Calculated properties

Task: estimate the r2SCAN meta-GGA result for the Ti5SiSb2 (101) surface [I4/mcm].
Answer: surface energy 1.7 J/m2

Q: What does DFT (PBEsol) give for the ScNb2MoC3H (01-18) surface [R3m]?
A: The surface energy is 1.9 J/m2.

Q: What does r2SCAN meta-GGA give for a (111) slab of rubidium molybdenum oxide (Rb2MoO4) [Fd-3m]?
A: The surface energy is 0.3 J/m2.

Q: What does DFT (PBEsol) give for the (310) surface of Ba4ScO4 [I4/m]?
A: The surface energy is 0.4 J/m2.